* ZrCu2Zn (Fm-3m), (110) surface, 4.3 Å film: HSE06 work function φ 3.99 eV
* LaAg3Al (I4mm): r2SCAN+SOC mean density of states in a window of roughly ±0.4 eV centred on E_F 0.683 states/eV per atom
* CaRhAsF (P4/nmm), neutral F vacancy, 32-atom cell, from the pure elements: r2SCAN+SOC (remark: doubtful: it includes the strain energy of another functional's geometry) E_f 6.28 eV
* Lu2TiO5 (C2/c), neutral lutetium vacancy, 32-atom cell: PBEsol (remark: doubtful: the cell isn't fully relaxed) calculated maximum gap around the Fermi energy 2.479 eV, calculated ε(lowest unoccupied) − ε(highest occupied) 0.145 eV
* cinnabar (HgS) (P3221): r2SCAN+rVV10 cell parameter a 4.163 Å, unit cell dimension c 9.540 Å; vs measured: a = 4.14, c = 9.49 Å (cinnabar)
* Mg3Y3IrZn2 (P-62m), (10-10)-oriented surface, 6.2 Å film: PBEsol mean density of states in a window of roughly ±0.2 eV centred on E_F 1.065 states/eV per atom
* AlSn4 (Ccce), (001)-oriented surface, 6.6 Å film: PBEsol calculated energy band gap 0.00 eV
* CoPt4Ni4 (I4/mmm), (100)-oriented surface, 7.9 Å film: r2SCAN work function φ 4.62 eV
* Ta4AlSi (I422): WC (remark: doubtful: it includes the strain energy of another functional's geometry) heat of formation -0.37 eV atom⁻¹
* Zr2TiGa2 (P4/mbm), (101) surface, 6.6 Å film: r2SCAN (remark: doubtful) total magnetic moment per atom 0.03 Bohr magnetons per atom
* BaPtCu (P-6m2), neutral Pt-on-Cu antisite, 24-atom cell: HSE12 mean density of states in a window of roughly ±0.4 eV centred on E_F 0.266 states/eV per atom
* lead diselenide (PbSe2) (I4/mcm), indium incorporated on the lead sublattice, 1 in 8: PBEsol calculated ε(lowest unoccupied) − ε(highest occupied) 0.000 eV